Simulation summary

SCAN+rVV10 gives CdAsP (#5) (at 1.5 GPa) an electronic DOS in a window of about ±0.2 eV centered on the Fermi energy of 0.285 states/eV per atom.
r²SCAN-L predicts that Ta2Cr3Ru (#166) has an electronic DOS in a window of about ±0.2 eV centered on the Fermi energy of 1.423 states/eV per atom.
BEEF-vdW predicts that Sr2RuFeO6 (C2/m) (+0.5% uniaxial strain along [100]) has an electronic DOS in a window of about ±0.2 eV centered on the Fermi energy of 0.533 states/eV per atom and a spin polarisation near the Fermi level of 56.80 %.
PBEsol predicts that Mn2C (Pnnm) has an electronic DOS in a window of about ±0.2 eV centered on the Fermi energy of 1.218 states/eV per atom, a spin polarisation near the Fermi level of 39.82 % and a largest single-site spin moment (m_max) of 1.508 μB.
HSE06 gives Ru3NiAl6 (#38) an electronic DOS in a window of about ±0.2 eV centered on the Fermi energy of 0.247 states/eV per atom.
LDA predicts that FeCoIn (#107) has an electronic DOS in a window of about ±0.2 eV centered on the Fermi energy of 0.852 states/eV per atom, an average v_F of 3.119 10⁵ m/s, a spin polarisation near the Fermi level of -46.13 %, an isotropic shear modulus μ (Hill approximation) of 58.04 GPa, an isotropic Young's modulus in the Voigt–Reuss–Hill (VRH) scheme of 155.5 GPa and an elastic tensor component C11 of 205.4 GPa.
OFR2 gives vanadium(IV) sulfide (#136) (+3.38% shear strain between [001] and [110]) an electronic DOS in a window of about ±0.2 eV centered on the Fermi energy of 0.845 states/eV per atom, a strain energy per atom of 4.321 meV/atom and a σ_shear of 2.444 GPa.
LDA predicts that LaLuSbBi (R3m) has an electronic DOS in a window of about ±0.2 eV centered on the Fermi energy of 0.162 states/eV per atom and an average v_F of 5.642 10⁵ m/s.